With r²SCAN+rVV10, we obtain for YBi3S6 [P21/m] a shear modulus G of 19 GPa and a tensile modulus of 50 GPa.
With r²SCAN, we obtain for orthorhombic Ge1 Pt1 Sc1 [Pnma, #62] a shear modulus G of 54 GPa and a tensile modulus of 144 GPa.
Calculations on monoclinic Al1 Cl6 Cr1 [C2, #5] with r²SCAN+U yield a shear modulus G of 10 GPa and a tensile modulus of 25 GPa.
Calculations on cubic Cd4 K3 Pt4 [I-43m, #217] with r²SCAN yield a shear modulus G of 12 GPa and a tensile modulus of 33 GPa.
Calculations on CuCd2AlTe4 [I-4] with r²SCAN+rVV10 yield a shear modulus G of 19 GPa and a tensile modulus of 51 GPa.
With r²SCAN, we obtain for trigonal Fe8 Ga1 Hf3 [P3m1, #156] a shear modulus G of 77 GPa and a tensile modulus of 197 GPa.
With r²SCAN, we obtain for La2Rh6B [Fm-3m] a shear modulus G of 61 GPa and a tensile modulus of 162 GPa.
With r²SCAN+rVV10, we obtain for cubic La4 Sb3 [I-43d, #220] a shear modulus G of 30 GPa and a tensile modulus of 78 GPa.
With r²SCAN+rVV10, we obtain for monoclinic O8 S2 Si1 [C2/c, #15] a shear modulus G of 13 GPa and a tensile modulus of 32 GPa.
With r²SCAN, we obtain for monoclinic Ge3 Mg2 O8 [C2/m, #12] a shear modulus G of 68 GPa and a tensile modulus of 179 GPa.
With r²SCAN, we obtain for K2HgSnSe4 [I-42m] a shear modulus G of 13 GPa and a tensile modulus of 33 GPa.
With r²SCAN+rVV10, we obtain for orthorhombic Cd2 S3 Zn1 [Cmc21, #36] a shear modulus G of 21 GPa and a tensile modulus of 57 GPa.